Calculated properties

Task: estimate the r²SCAN result for HfO2 in the polar orthorhombic Pca2_1 structure with Y replacing 6.25% and Ce replacing 3.12% of the cations, charge-balanced by vacancies on 1.56% of the O sites (zero stress, single Hf29Y2CeO63 SQS, homogeneous polarization switching via Pbcm, O ions crossing the cation planes) (remark: not checked against measurements).
Answer: polarisation switching barrier 171.0 meV per formula unit, energy difference between the reversed and initial states at fixed dopant positions 14.9 meV per formula unit and Ps = ΔP/2 along the c axis 69.7 μC cm⁻²

Task: estimate the HSE06 on r²SCAN+rVV10 geometries result for wurtzite AlN with Gd on 8.33% of the cation sites ((0001) film at -2% biaxial strain, one quasi-random Al44Gd4N48 cell, uniform polarization reversal through the layered hexagonal structure) (remark: not checked against measurements).
Answer: polarisation switching barrier 574.6 meV per formula unit

Task: estimate the PBEsol result for orthorhombic Pca2₁ HfO2 ((111) film, -3% biaxial strain, lowest-barrier unconstrained switching path found, 32 f.u.) (remark: not checked against measurements; the path passes a structure below both polar states).
Answer: polarisation switching barrier 20.5 meV per formula unit

Task: estimate the LDA result for polar orthorhombic (Pca21) Hf0.5Zr0.5O2 with Ce on 6.25% of the cation sites (-2% biaxially strained (001) film, disorder represented by a single Hf15Zr15Ce2O64 SQS, concerted polarization flip via Pbcm as the oxygens pass between cations from one side of their plane to the other) (remark: not checked against measurements).
Answer: polarisation switching barrier 126.6 meV per formula unit, energy difference between the reversed and initial states at fixed dopant positions -0.3 meV per formula unit and Ps = ΔP/2 along the c axis 68.9 μC cm⁻²

Q: What does LDA give for Al,F-codoped polar orthorhombic Hf0.5Zr0.5O2 (Pca2₁) with Al on 3.12% of cation sites and F on 1.56% of anion sites (no applied stress, Zr16Hf15AlO63F quasirandom supercell (one configuration), homogeneous reversal via polar-spacer layer interchange) (remark: not checked against measurements; the band's highest image may be no saddle; another path to the same state is lower)?
A: The polarisation switching barrier is 129.4 meV per formula unit.

Task: estimate the LDA result for wurtzite Al0.75Sc0.25N with Y on 8.33% of the cation sites ((0001) film at +2% biaxial strain, one quasi-random Al32Sc12Y4N48 cell, lowest unconstrained path found for polarization reversal in 48 formula units) (remark: not checked against measurements).
Answer: polarisation switching barrier 49.6 meV per formula unit

Task: estimate the LDA result for polar orthorhombic (Pca21) Hf0.5Zr0.5O2 with Sc on 6.25% of the cation sites and Ta on 6.25% of the cation sites (no applied stress, Hf14Zr14Sc2Ta2O64 quasirandom supercell (one configuration), homogeneous reversal via polar-spacer layer interchange) (remark: not checked against measurements; another path to the same state is lower).
Answer: polarisation switching barrier 133.4 meV per formula unit

Task: estimate the PBEsol result for polar orthorhombic (Pca21) ZrO2 with Ba on 3.12% of the cation sites and compensating vacancies on 1.56% of the O sites ((111) film at 0% biaxial strain, one quasi-random Zr31BaO63 cell, uniform polarization reversal with the polar and spacer layers swapping roles) (remark: not checked against measurements).
Answer: polarisation switching barrier 51.0 meV per formula unit, energy difference between the reversed and initial states at fixed dopant positions 27.8 meV per formula unit and Ps = ΔP/2 along the c axis 49.4 μC cm⁻²

Q: What does LDA give for calcium-doped wurtzite ZnO (50% of cation sites) (0 GPa, one Zn24Ca24O48 quasirandom supercell, lowest of the unconstrained ferroelectric switching paths found, 48 formula units) (remark: not checked against measurements)?
A: The polarisation switching barrier is 12.1 meV per formula unit.

Q: What does r²SCAN+rVV10 give for polar orthorhombic (Pca21) ZrO2 with In on 6.25% of the cation sites and compensating vacancies on 1.56% of the O sites (stress-free, one quasi-random Zr30In2O63 cell, uniform polarization reversal with oxygen crossing the cation planes, through Pbcm) (remark: not checked against measurements)?
A: The polarisation switching barrier is 145.5 meV per formula unit, the energy difference between the reversed and initial states at fixed dopant positions is 11.1 meV per formula unit and the Ps = ΔP/2 along the c axis is 67.2 μC cm⁻².

Q: What does PBEsol give for polar orthorhombic (Pca21) HfO2 with Y on 6.25% of the cation sites and Ta on 6.25% of the cation sites (no applied stress, Hf28Y2Ta2O64 quasirandom supercell (one configuration), homogeneous reversal via polar-spacer layer interchange) (remark: not checked against measurements; another path to the same state is lower)?
A: The polarisation switching barrier is 79.4 meV per formula unit.

Q: What does LDA give for wurtzite AlN with B on 16.7% of the cation sites ((0001) film at 0% biaxial strain, one quasi-random Al40B8N48 cell, uniform polarization reversal through the layered hexagonal structure) (remark: not checked against measurements)?
A: The polarisation switching barrier is 366.6 meV per formula unit and the energy difference between the reversed and initial states at fixed dopant positions is 1.2 meV per formula unit.